First-principles data

Mg2Cd2S3Se (R3m)
functional: r2SCAN meta-GGA
theoretical band gap: 2.18 eV

Mn2Fe5Pd (Imm2)
functional: HSE06 hybrid DFT
remark: not the ground state; doubtful: the cells may be in different spin or electronic states, so their differences needn't come from the stated change
mean density of states in a window of roughly ±0.2 eV centred on E_F: 0.503 states/eV per atom

NaO2Cl (Cmcm)
functional: SevenNet-0 (machine-learned potential)
remark: doubtful: it relaxed to a cell whose proportions differ from the given one's by over 8%
average volume per atom: 17.5 A^3/atom

ZrPt2SSe5 (P3m1)
functional: DFT-LDA
mean density of states in a window of roughly ±0.2 eV centred on E_F: 0.165 states/eV per atom

In2Ga3P4Sb (Cm), +2.4% [010] uniaxial strain
functional: GGA-PBEsol
theoretical minimum direct energy gap: 0.664 eV

MnGeO3 ilmenite, -1% (0001) biaxial strain
functional: r2SCAN meta-GGA
out-of-plane strain ε_⊥ for the (0001) orientation: 0.834 %

YScSe (P4/nmm), (001)-plane biaxial strain: +1.6%, cell clamped out of plane
functional: DFT-LDA
mean density of states in a window of roughly ±0.2 eV centred on E_F: 0.903 states/eV per atom

LuOH (F-43m)
functional: r2SCAN meta-GGA
theoretical band gap: 4.08 eV

Rh4NiCu5 (P3m1)
functional: MACE-MPA-0 (machine-learned potential)
G_Hill: 69.48 GPa
modulus of elasticity (Hill average): 184.2 GPa
C11: 292.3 GPa
C12: 148.4 GPa
C13: 105.0 GPa
C33: 286.2 GPa

WCu8 (I4/mmm), on the lattice of WNi8
functional: GGA-PBEsol
bulk elastic modulus: 281 GPa

Hf6ZnBi2 (P-62m)
functional: r2SCAN meta-GGA
volumetric mass density: 13.19 g/cm^3
average nearest-neighbor distance: 2.841 Å
unit cell dimension a: 7.653 Å
lattice parameter c: 3.858 Å
average distance from the Hf site to the atoms in its nearest-neighbour shell: 3.151 Å

MgRh4ZnGa2 (P4/mmm), P4/mmm ordered phase, 33% dissimilar pairs
functional: SOGGA
remark: doubtful: it includes the strain energy of another functional's geometry
energy per atom referenced to the P4/mmm-ordered phase with 100% unlike pairs: 13.43 meV per atom

Zr6FeZn5 (Immm)
functional: DFT-LDA
net magnetic moment μ: 0.00 μB/atom

NiGaSe2 (P-4m2)
functional: PET-OMat-S (machine-learned potential)
G_Hill: 20.23 GPa
modulus of elasticity (Hill average): 54.72 GPa
C11: 88.30 GPa
C12: 39.21 GPa
C13: 55.05 GPa
C33: 82.71 GPa

Zr3PdSi3 (C2/m), +1.5% (001) biaxial strain
functional: r2SCAN meta-GGA
unit cell dimension a: 10.32 Å
b-axis lattice constant: 3.963 Å
lattice parameter c: 12.87 Å
volumetric mass density: 6.256 g/cm^3
average nearest-neighbor distance: 2.558 Å
shortest Pd nearest-neighbour distance: 2.408 Å

TaCo5 (C2/m)
functional: r2SCAN meta-GGA
ΔH_f: 0.00 eV/atom

CrGa2S4 (P-3m1)
functional: r²SCAN+rVV10
average volume per atom: 20.2 A^3/atom

MgY2Te4 (R-3m)
functional: rev-vdW-DF2
C33: 46.05 GPa
C44: 13.07 GPa
Poisson's ratio (Hill): 0.247
directionally averaged hole effective mass (harmonic mean): 0.615 m0

HfTi3Co2Au2 (Cm), pressure: 5 GPa
functional: mBEEF
mean density of states in a window of roughly ±0.4 eV centred on E_F: 0.754 states/eV per atom

LaInCuTeSe2 (Pm)
functional: PET-OMAD-S (machine-learned potential)
lowest zone-center optical phonon frequency (negative if imaginary): 22.90 cm⁻¹

Mg2Al2O5 (P6_3/mmc)
functional: RS-DDH
onset of the high-absorption region (α ≥ 10/μm): 7.405 eV
reflectance at 589 nm: 5.478 %
refractive index at 589 nm: 1.611
589 nm extinction coefficient: 0.000
refractive index at 193 nm: 1.784
193 nm extinction coefficient: 0.000

Cu2ZnO4 (I4_1/a), +1.2% (001) biaxial strain
functional: r2SCAN meta-GGA
average volume per atom: 9.8 A^3/atom

Ti2Br3ClI2 (Pm)
functional: HSE06+D3
shortest I nearest-neighbour distance: 2.716 Å
maximum first-shell bond length around iodine: 2.824 Å

Tl2PbF2I4 (I4/mmm)
functional: r²SCANh
theoretical band gap: 1.17 eV

VCo2PdN (P4/mmm)
functional: RPA@PBEsol
remark: doubtful: it includes the strain energy of another functional's geometry
ΔH_f: -0.22 eV/atom

InAl5PAs5 (P3m1)
functional: r2SCAN meta-GGA
ΔH_f: -0.57 eV/atom

Cd2HgZnS4 (Cm)
functional: GGA-PBEsol
conduction-band effective mass: 0.08 m0

CoNiFe6 (Cmmm), +6.75% [010]/[100] shear strain
functional: GGA-PBEsol
net magnetic moment μ: 2.05 μB/atom

MnSn2TaO8 (Cmmm)
functional: HSE12
net magnetic moment μ: 0.33 μB/atom

Pt2Ge2SSe3 (I4/mmm), at 4 GPa
functional: DFT-LDA
mean density of states in a window of roughly ±0.2 eV centred on E_F: 0.400 states/eV per atom

Ta4V6GeSi (P-3m1), +1% (0001) biaxial strain
functional: PET-OMAD-S (machine-learned potential)
average volume per atom: 14.6 A^3/atom

Al3B3P4As2 (P3m1)
functional: HSE06 hybrid DFT
ΔH_f: -0.24 eV/atom